DFT results

compound & symmetry & case & observed & functional & remark & heat of formation [eV atom⁻¹] \\
\hline
Ni2In-type MnNiSi & - & - & - & DFT-PBEsol & - & -0.5 \\
Li2TaNbN2Cl2 & P-6m2 & 3 + 3 superlattice & - & PET-MAD-S 1.6 (machine-learned potential) & - & -1.0 \\
CoNiSi2Ge2 & R-3m & 4 + 4 superlattice & - & DFT-r2SCAN & - & -0.2 \\
ZrS2 & - & 2D sheet & - & PBE+D3(BJ) & - & -1.6 \\
Ni2Pd2SiGe3 & Pm & 1 + 1 superlattice & - & DFT-r2SCAN & - & -0.4 \\
InAlAsBi & Pmm2 & - & - & rSCAN & doubtful: it includes the strain energy of another functional's geometry & -0.2 \\
Al6SnAu & P4/nmm & 2 + 2 superlattice & - & DFT-r2SCAN & - & 0.1 \\
Ta2HfNbV2C4 & Pm & 1 + 1 superlattice & - & AM05 & doubtful: it includes the strain energy of another functional's geometry & -0.6 \\
In2GaN3 & P3m1 & - & - & PBE+D3 & doubtful: it includes the strain energy of another functional's geometry & -0.1 \\
ZrNbCN & Pmm2 & 4 + 4 superlattice & - & PET-OMat-S (machine-learned potential) & - & -1.1 \\
InBr & Cmcm & - & formation enthalpy = -41.9 kcal/mol, or -0.908 eV/atom (298 K) & DFT-r2SCAN & - & -0.9 \\
TiCoPtAl & Pmmm & - & - & DFT (LDA) & doubtful: it includes the strain energy of another functional's geometry & -0.7 \\